We ran HISS on N-on-O substitutional defect near the amorphous HfO$_{2}$/amorphous In$_{3}$GaZn$_{2}$O$_{8}$ heterointerface (0.5 Å deep in the a-HfO$_{2}$ layer measured from interface 1, bonded to 2 Hf, 1 In and 1 Zn) (remark: one site in one model; includes a wider rearrangement of the stack; not converged with the cell's size; the same calculation in HSE06 missed its lab check) and found that its (+5/+4) charge transition level above the a-In$_{3}$GaZn$_{2}$O$_{8}$ VBM is 1.43 eV and its (+4/-1) charge transition level above the a-In$_{3}$GaZn$_{2}$O$_{8}$ VBM is 1.93 eV.
We ran TASK on interstitial O near the interface of amorphous Al2O3 on amorphous In3GaZn2O8 (7.3 Å into the amorphous In3GaZn2O8 from interface 2, bonded to 1 In + 1 O + 1 Zn at charge +2, bonded to 2 In + 2 Zn at charge -2) (remark: one site in one model; a metastable level in HSE06; the glass itself may hold the carrier; the same calculation in HSE06 missed its lab check) and found that its (+1/0) charge transition level above the a-In$_{3}$GaZn$_{2}$O$_{8}$ VBM is 0.03 eV, its (0/-1) charge transition level above the a-In$_{3}$GaZn$_{2}$O$_{8}$ VBM is 0.74 eV and its (-1/-2) charge transition level above the a-In$_{3}$GaZn$_{2}$O$_{8}$ VBM is 0.55 eV.